Calculations on MnFe2Ni in P3m1 with SevenNet-0 (machine-learned potential) yield a formation energy from the elements of -0.04 eV/atom.
Calculations on Mg3NiO4 in Pm-3m with PBEsol yield a highest spin moment of any atom of 1.233 μ_B.
With PBE, we obtain for PdNiSi2 in P2_1/m a distance from palladium to the closest atom in its first coordination shell of 2.451 Å and a largest Pd–ligand distance in the first coordination shell of 2.876 Å.
In the lab, Al0.5In0.5N (alloy, wurtzite, P63mc) shows an optical gap of 2.56 eV (film, sputtered on sapphire, degenerate n-type 10^20-10^21 cm-3, Burstein-Moss shifted). With r²SCAN, we obtain for InAlN2 in Cm (-1.2% biaxial strain in the (100) plane) a calculated direct gap Eg,dir of 1.730 eV.
Calculations on ZrMoSe4 in P-6m2 with rVV10 (remark: doubtful) yield an electronic density of states near the Fermi level (within about 0.2 eV) of 0.198 states/eV per atom.
With MACE-MPA-0 (machine-learned potential), we obtain for Sc3BiO6 in R3 (+1.5% uniaxial strain along [0001]) an E_strained − E_unstrained of 1.480 meV/atom and an applied uniaxial stress (σ > 0 for tension) of 2.381 GPa.
Calculations on BaAl2SnO6 in P4/mmm with LAK yield an electronic density of states near the Fermi level (within about 0.2 eV) of 0.069 states/eV per atom.
In the lab, ZnTe (zincblende, F-43m) shows a bulk modulus of 51 GPa. Calculations on zinc telluride (ZnTe) in P6_222 with r²SCAN yield a bulk modulus B0 of 54 GPa.